α-cristobalite SiO2(101) with 4.9 single silanols per nm², reaction O-H* + TiF4 → O-TiF3* + HF (first ligand exchange), 1.63 nm² cell
functional: r2SCAN+rVV10
product bond length r(Ti–O) for the newly formed bond: 1.79 Å

orthorhombic NiSi (nickel monosilicide) (Pnma, No. 62), vacancy-mediated migration of Zn, replacing silicon, paired with a silicon vacancy, b the shortest and c the longest axis
functional: r²SCAN
remark: not checked against measurements
vacancy–solute binding energy, positive for attraction: -0.14 eV

wurtzite Al0.75Sc0.25N with B on 8.33% of the cation sites, (0001) film at -2% biaxial strain, one quasi-random Al32Sc12B4N48 cell, uniform polarization reversal through the layered hexagonal structure
functional: r²SCAN
remark: the same calculation in r2SCAN+rVV10 missed its lab check; real films switch at far lower fields
intrinsic coercive field from the maximum slope of the switching path, forward: 29.1 MV/cm
intrinsic coercive field from max. dE/dP along the path, backward switching: 26.4 MV/cm

monoclinic hafnia, Br_O, O site with 3 Hf ligands, mean bond length 2.08 Å, net spin moment 1 μB when the charge is +2 and 0 μB when it is +1
functional: HISS
remark: it has rearranged away from the named sites; one charge is never the lowest (negative U); the host also self-traps holes; such barriers missed their lab check, and real ones can be far lower
classical activation energy for hole capture at charge +1, from the CC diagram: 0.01 eV
activation barrier for capture of a hole at charge +1, Marcus model: 0.02 eV

gaseous RuF(CO)4, name: tetracarbonylfluororuthenium
functional: ωB97M-V//ωB97X-D3(BJ)
2S+1 (ground state): 2

ionizing collision of an electron with a free RhI2 molecule producing RhI + I⁺ + 2e
functional: ωB97M-V//ωB97X-D3(BJ)
remark: not checked against measurements; includes a large, rough spin-orbit shift; a ground state's spin is unsure
minimum energy thermochemically required for the reaction at 0 K: 12.07 eV

PSG with a 1:8 P:Si atomic ratio (modeled as Si32P4O74), reaction Si-O + NH3 → Si-NH2 + H-O of one molecule with one Si-O bond, one bond chosen as representative, 1.62 Å long, coordination 4 O at the attacked Si and 2 Si at the leaving O, angle at that O 131°
functional: r2SCAN+rVV10
remark: this method missed its lab check on reaction energies; the glass is a bond-switching model
Gibbs energy of reaction ΔrG (25 °C, all partial pressures 1 bar): 1.49 eV
Gibbs energy of reaction ΔrG (400 °C, all partial pressures 1 bar): 2.12 eV
Gibbs energy of reaction ΔrG (900 °C, all partial pressures 1 bar): 2.93 eV

Si28B6P4O75 glass (a borophosphosilicate with Si, B and P in the atomic proportions 14:3:2), one Ar atom
functional: r2SCAN on r2SCAN+rVV10 geometries
remark: not checked against measurements; the glass is a bond-switching model
median over 5 cells of the minimum solution energy (relative to the free gas, negative if bound): -0.03 eV

diamond cubic silicon (Fd-3m, No. 227), nearest-neighbor V_Si–V_Si pair, charge +1, spin 1/2, about C2h symmetry, nucleus: Si with 3 Si at 2.33 to 2.34 Å, with the most spin, mean of 2 alike
functional: HSE
remark: the ground state is unsure; not the lowest state that a search found; the isotropic part lacks core polarization
isotropic hyperfine interaction with the ²⁹Si nucleus: -186 MHz
b(²⁹Si) (A∥ = a + 2b): -35.8 MHz

reaction cyclo[C(CH2CH3)CH2CH2CHCH]* → EtCpH* + H* on Al-terminated RuAl(100), EtCpH: 1-ethylcyclopentadiene
functional: r2SCAN+rVV10//rev-vdW-DF2
remark: not checked against measurements
energy of reaction with all species adsorbed separately: 0.41 eV

polar orthorhombic (Pca21) HfO2 with Ce on 12.5% of the cation sites, (111) film at +2% biaxial strain, one quasi-random Hf28Ce4O64 cell
functional: LDA
remark: not checked against measurements
cell length a: 5.259 Å
b-axis lattice constant: 5.077 Å
c lattice parameter: 5.095 Å

cubic TiN (titanium mononitride) (Fm-3m, No. 225), under equibiaxial tensile strain in the (100) plane, relaxed along the normal
functional: r²SCAN
energy relative to the unstrained crystal at 0.8% in-plane biaxial strain: 2.7 meV per atom
energy relative to the unstrained crystal at 2% in-plane biaxial strain: 15.6 meV per atom
energy relative to the unstrained crystal at 4% in-plane biaxial strain: 56.7 meV per atom